Simulation summary

crystal, symmetry, case, functional, remark, result
formation of RhH(SiH₃)₂(PF₃)₃ from RhH(PF₃)₃ and Si₂H₆ by gas-phase oxidative addition, -, -, ωB97M-V//ωB97X-D3(BJ), this method missed its lab check on activation energies, enthalpy barrier at 298 K with respect to the free reactants on the singlet potential energy surface -2.2 kJ mol⁻¹
reaction Al(N(CH3)2)(iPr-amd)* → Al(N(CH3)2)* + iPr-amd* on Al/Cu-terminated θ-CuAl2(101), -, "iPr-amd: N,N'-diisopropylacetamidinate", harmonic transition-state theory on r2SCAN+rVV10//rev-vdW-DF2, "the same calculation in rev-vdW-DF2 missed its lab check on barriers; the saddle has no imaginary mode on a rigid slab; the surface itself rearranges; the barrier may be too low, as DFT didn't follow the whole path; DFT didn't follow the whole path", "decadic logarithm of the forward rate coefficient in s⁻¹ at 200 °C -10.1; decadic logarithm of the forward rate coefficient in s⁻¹ at 300 °C -6.2; decadic logarithm of the forward rate coefficient in s⁻¹ at 400 °C -3.5; log10 of the reverse rate constant in s⁻¹ at 300 °C, per site at unit coverages -1.1"
clean Si(001)-2×1 whose outermost atomic layer is As, -, "reaction S (adatom) + As (top layer) → S (top layer) + As (adatom) (incorporation of an adatom), 2.36 nm² cell", ωB97M-V//r2SCAN+rVV10, not checked against measurements; includes a rearrangement of the surface, incorporation energy (negative if favourable) 0.74 eV
AlN, -, "nickel substitutional on aluminum, charge +1, spin 1, about C3v symmetry, nucleus: Al with 4 N at 1.88 to 1.90 Å, 3.14 Å from the atom with the most spin, mean of 6 alike", DD-PBE0 on HSE06 geometries, may be spin-contaminated, atomic spin population (Voronoi partitioning) 0.008 electrons
"initially bare Cu(111), after adding 9.1 Cl per nm²", -, "one impact of a neutral 35 eV Ar atom, incident along the normal, aimed at a point 0.1 Å from the middle of the widest gap between the top atoms, on a line that passes 0.09 Å from Cu 0.5 Å below the top and 1.39 Å from Cu 2.5 Å below the top, slab at 0 K", PBEsol on r2SCAN geometries, "not checked against measurements; the adsorbed layer starts crowded, so much of this may come from its strain's release; collision chains can meet their periodic images in this cell; one trajectory, not a mean", "total-energy difference, final state (relaxed slab, departed species at rest) minus initial state (undisturbed slab, free projectile) 2.06 eV"
near-interface Si vacancy at SiO₂ on Si(001) (model 3), -, "4.9 Å into the Si from interface 1, at a site bonded to 4 Si", DFT-HSE06, one site in one model; shallow levels aren't counted; a nearby site is lower; a lower state of another sort isn't counted; a broken-symmetry spin state, energetically favored charge state with EF at the VBM of silicon 1 e; most stable charge state for a Fermi level at the Si conduction-band edge -2 e
anatase TiO₂ (I41/amd) doped with Ce on 3.12% of the Ti sites (9.1×10²⁰ cm⁻³), -, "periodic array of neutral dopants, at the undoped r2SCAN lattice, no spin-orbit coupling", DFT-r2SCAN, not checked against measurements, calculated band gap of the pristine host 2.548 eV; calculated energy gap between the highest occupied and lowest unoccupied bands of the doped cell on the k-point mesh 2.569 eV
VN, No. 187, osmium substitutional on vanadium, DFT-r2SCAN, -, net Bader charge of osmium 1.02 e; local magnetic moment on Os 0 μ_B; Ω_rel 2.4 Å3; minimum Os-N distance 2.08 Å; minimum Os-V distance 2.66 Å
amorphous InGaO_x (In/Ga = 1/2), -, "In atom (bonded to 4 O and 1 H; to 5 O without the defect; 1.95 Å from the defect) at interstitial H (charge -1; as H on metal; nearest metals Ga at 1.8 Å, In at 2.0 Å, In at 2.7 Å, Ga at 3.2 Å and In at 3.4 Å)", DFT-r2SCAN, "not checked against measurements; a learned potential made the glass; usually not the lowest form at this charge; without the cell's charged background, about 0.2 eV higher per unit of positive charge; with the core hole its sign may differ", initial-state In 1s core-level binding energy shift relative to the In average in the defect-free film 0.24 eV; initial-state In 1s core-level shift (CLS) from the same atom's binding energy in the pristine structure -0.20 eV
"freestanding (010)-oriented ZrO₂ thin film 6 cation layers thick, cut from the ferroelectric orthorhombic Pca2_1 phase", -, "polar axis c, 2×1 cell, bare, doped with 2 N for O and 1 O vacancy per 54 Å² cell, dopants in the second cation layer", PBEsol on r2SCAN+rVV10 geometries, not checked against measurements; the doped film is only metastable, "nitrogen doping energy ΔE for film + NH₃ → doped film + H₂O 2.329 eV per N; vacuum-level step change ΔΔE_vac (doped minus undoped, dopant side minus opposite side) -0.24 eV"
gas-phase ion-pair formation e⁻ + RhCp(OH2) → Rh(OH2)⁺ + Cp⁻ + e⁻, -, -, CCSD(T)//ωB97X-D3(BJ), not checked against measurements; a structure keeps a stray imaginary mode, thermodynamic threshold (T = 0 K) 8.08 eV
pristine Pt(111), -, "surface Pt atom (bonded to 9 Pt, and to O of the adsorbate; 0.1 Å above the adsorbate-free surface's top heavy atom) beside the adsorbed product of the step AlMe2(OiPr) → AlMe(OiPr)* + Me*, coverage 0.94 per nm²", RPBE ΔSCF on r2SCAN+rVV10 geometries, "its lab check passed, but had no case like this; the program warned about the relaxation's electronic state; the product may have lower forms", "Pt 4f7/2 binding energy (referenced to the Fermi level, calibrated to one measured line) 71.05 eV; Pt 4f7/2 core-level shift with respect to the substrate line -0.01 eV"
α-cristobalite SiO₂(101) surface with 4.9 single silanol groups per nm², -, "band of the Si-O stretch of OH bonded to Si (2 modes per cell) at the reacting site before the step O-Ru(EtCp)* + N2H4 → O-Ru(NHNH2)* + EtCpH (earlier: Ru(EtCp)(dmpd) binds at O-H and loses dmpd as Hdmpd; dmpd = 2,4-dimethylpentadienyl), 1.6 nm² cell", DFT-PBEsol, another conformer than in r2SCAN+rVV10, average length of the stretching bonds 1.640 Å
clean TiN(100) slab, -, "surface Ti atom (bonded to 5 N, and to N of the adsorbate; 0.2 Å above the adsorbate-free surface's top heavy atom) beside the adsorbed product of the step NH3 → NH2* + H* (NH3 dissociates at a bond to H), coverage 0.86 per nm²", RPBE ΔSCF on r2SCAN+rVV10 geometries, "its lab check passed, but had no case like this; the program warned about the relaxation's electronic state; its calibration, in a metal, may not carry over; the product may have lower forms", "Ti 2p3/2 binding energy (referenced to the Fermi level, calibrated to one measured line) 455.33 eV"
clean InAs(001)-β2(2×4), -, "reaction GaCl3(g) → GaCl2* + Cl* (dissociative adsorption; GaCl2 goes to the As atom and Cl to the In atom) at a threefold atom at the trench's edge and the dimer atom that it bears (bare In and bare As), 2.96 nm² cell", transition-state theory on r2SCAN+rVV10, this method missed its lab check on barriers; a lower path may exist, log10 of the rate constant in s⁻¹ from the adsorbed state at 400 °C 8.0; log10 of the rate constant in s⁻¹ from the adsorbed state at 550 °C 8.9; log10 of the rate constant in s⁻¹ from the adsorbed state at 700 °C 9.5
"first intermediate in the aqueous cleavage of the Si-C bond of SiF3-CH2Cl (a cluster model of a low-k film, as made or after a plasma) by water", -, "3 further explicit waters, in pure water, associative path; at this point: adduct", B3LYP-D4/C-PCM, -, Si–C distance to the leaving group 1.888 Å; new Si–O bond length 1.727 Å; angle θ between the newly formed bond and the bond to the leaving group (LG) 123 °
excess Ge atom in non-crystalline TiO₂, -, "charge +4, Fermi level at mid-gap, mean over cells' lowest sites", PBEsol on r2SCAN geometries, not checked against measurements; a learned potential made the glass, solution energy with bulk germanium as the reference state -3.06 eV; E_sol vs. isolated Ge atom -7.21 eV
4H-SiC, -, "selenium substitutional on carbon, 4H polytype, charge 0, on the C site with 4 Si at 1.88 to 1.90 Å, atom: Se with 4 Si at 2.24 to 2.47 Å, part of the defect", DFT-r2SCAN, -, Se Bader charge q (ground state) -1.41 e
Ag, -, "vacancy-assisted diffusion of substitutional chromium on silver sites, path: the lowest for long-range travel", DFT-r2SCAN, -, migration energy 0.67 eV
hydroxylated β-Ga₂O₃(010) with a terminal-OH coverage of 5.8 per nm² and a bridging-OH coverage of 5.8 per nm², -, "reaction O-GaEt2* + N2O → O-GaEt(OEt)* + N2 (oxidant's insertion; following O-H* + GaEt3 → O-GaEt2* + C2H6; the grafted Ga is bonded to one O and one OH of the surface), 1.37 nm² cell", rev-vdW-DF2//r2SCAN+rVV10, not checked against measurements, "ΔE‡ (from the adsorbed state) 1.87 eV; energy of the transition state above the separated reactants 1.58 eV; reverse barrier from the adsorbed products 4.78 eV; Ea,overall incl. desorption (largest energy increase from any state to a later one) 1.87 eV"
aqueous [Pt(C3H4N2)2(H2O)2]²⁺, -, "square planar, singlet, ligand bound by 2 ring N, protonated at ring N ×2; ligand, in any protonation state: pyrazole", B3LYP-D4/C-PCM with 12 explicit outer waters, -, average Pt–N bond distance to the ligand ring 1.998 Å; Pt–water bond distance (avg.) 2.050 Å; no. of H-bonds donated to outer H₂O 6; number of hydrogen bonds accepted from outer-sphere water molecules 0.00
MgCl₂(101̄4) slab, -, "reaction Mg(CH3COO)* + Cl* → Mg vacancy + MgCl(CH3COO)(g) at a top Mg atom (originally bonded to 5 Cl), 1.56 nm² cell", HSE06-D3(BJ)//r2SCAN+rVV10, not checked against measurements, E_des(etch product) 3.41 eV
a-MgSiO₃, -, "reaction Si-O + HBr → Si-Br + H-O of one molecule with one Si-O bond, at one 1.62 Å bond picked as typical, with the attacked Si bonded to 4 O, and the leaving O to 1 Si and 2 Mg at angles of 100° and 141° to the bond", r2SCAN+rVV10, this method missed its lab check on reaction energies; a learned potential made the glass; other bonds change too; the search is unsure in glasses with a metal; the molecule falls apart with no barrier; the attacked bond doesn't fully break; includes a lasting rearrangement of the glass, product-state energy with the free molecule plus empty glass as the zero of energy (negative = more stable) 1.45 eV
unmodified TiC (100) surface, -, "ordered monolayer of the carboxylic acid C13H26O2 (R-COOH → RCOO* + ½ H2, R = dodecyl), 4.29 molecules per nm², 2 per cell", rev-vdW-DF2, this kind of calculation missed its lab check; such tilts were far too large, average tilt of the tails away from the perpendicular to the surface 39 °
reactant complex of the gas-phase protolysis WH2Cp2 + CH3C(O)OH → WH(CH3C(O)O)Cp2 + H2, -, singlet, PW6B95-D3(BJ)//ωB97X-D3(BJ), not checked against measurements, relative enthalpy ΔH at 298 K (isolated reactants taken as zero) -36.5 kJ mol⁻¹
amorphous In2O3, -, "O atom (of a hydroxyl; neighbours In at 2.14 Å (which has 5 O), In at 2.28 Å (5 O), In at 2.34 Å (6 O); H at 1.027 Å; 1.03 Å from the defect) at interstitial H (charge +1; as a hydroxyl; nearest metals In at 2.6 Å, In at 2.7 Å, In at 2.7 Å, In at 2.9 Å and In at 2.9 Å)", DFT-r2SCAN, "not checked against measurements; a learned potential made the glass; without the cell's charged background, about 0.2 eV higher per unit of positive charge; with the core hole its sign may differ", initial-state O 1s core-level binding energy shift relative to the O average in the defect-free film 0.63 eV; initial-state O 1s core-level shift (CLS) from the same atom's binding energy in the pristine structure 0.99 eV
rutile (TiO₂), -, "nickel substitutional on titanium, net spin 1 μB at charge -1 and 2 μB at charge -2", DFT-r2SCAN, depends on the cell's size; the host also self-traps holes; such energies were too low in their lab check, "vertical valence-band-to-defect transition energy, initial charge -1 1.54 eV"
wurtzite GaN co-doped with Li (16.7% of cation sites) and Ta (16.7% of cation sites), -, "stress-free, one quasi-random Ga32Li8Ta8N48 cell", DFT-HSE06, not checked against measurements, a 3.268 Å; cell length c 5.136 Å
amorphous HfO₂ bearing 6.7 OH groups per square nanometer, -, "adsorbed product of the step O-H* + AlMe2(OiPr) → O-AlMe(OiPr)* + CH4, coverage 0.84 per nm²", r2SCAN on r2SCAN+rVV10 geometries, "one small patch, and a learned potential made the glass; the product may have lower forms", ΔE_vac relative to the adsorbate-free surface 0.09 eV
corundum (Al₂O₃), -, "pair made of a lanthanum substitutional on aluminum and a lanthanum substitutional on aluminum, charge 0", DFT-r2SCAN, such values missed their lab check, initial-state O 1s core-level binding energy shift relative to the pristine crystal for an atom 1.4 Å from the defect center -0.78 eV; initial-state O 1s core-level binding energy shift relative to the pristine crystal for an atom 1.8 Å from the defect center 0.04 eV; initial-state O 1s core-level binding energy shift relative to the pristine crystal for an atom 2.2 Å from the defect center -0.17 eV; initial-state O 1s core-level binding energy shift relative to the pristine crystal for an atom 2.4 Å from the defect center 0.45 eV; initial-state O 1s core-level binding energy shift relative to the pristine crystal for an atom 2.8 Å from the defect center -0.41 eV; initial-state O 1s core-level binding energy shift relative to the pristine crystal for an atom 2.9 Å from the defect center -0.37 eV
alpha-quartz GeO₂, -, "nickel hopping between interstitial positions, path: the lowest for long-range travel along one line, charge +2", DFT-PBEsol, a rival form or path lies close; the supercell may bias an open shell's anisotropy; not checked against measurements, "lowest principal value of the elastic dipole difference, saddle point minus orientation-averaged ground state (positive = expansive) -1.4 eV; intermediate principal value of the saddle-point elastic dipole tensor relative to the orientation-averaged ground state (positive = expansive) -0.9 eV; maximum eigenvalue of the elastic dipole difference P_saddle − ⟨Pgs⟩, with ⟨ ⟩ the average over orientations (positive = expansive) 2.8 eV"
In-doped monoclinic HfO₂ (P21/c) with In on 6.25% of cation sites and charge-compensating vacancies on 1.56% of O sites, -, "clamped to the polar phase's (001) plane at 0% biaxial strain, in its own lowest orientation, one quasi-random Hf30In2O63 cell", HSE06 on r2SCAN+rVV10 geometries, not checked against measurements, "E_HOMO − E_HOMO(polar Pca2_1 film), anion-aligned -0.05 eV; CBO with respect to the polar Pca21 film, aligned at the anions -0.17 eV"